Simulation summary

According to harmonic transition-state theory on RPBE//rev-vdW-DF2, the reaction HCN* → CH* + N* on Ru(0001) precovered with 5.9 N per nm² (1.02 nm² cell) (remark: the barrier may be too high, as the path starts above the reactants' lowest state) has a base-10 logarithm of the forward reaction rate constant in s⁻¹ at 200 °C of 0.4, a base-10 logarithm of the forward reaction rate constant in s⁻¹ at 300 °C of 2.5, a base-10 logarithm of the forward reaction rate constant in s⁻¹ at 400 °C of 4.1 and a log₁₀(k_−1/s⁻¹), reverse step, per site with θ = 1 for each reacting adsorbate, T = 300 °C of -0.1.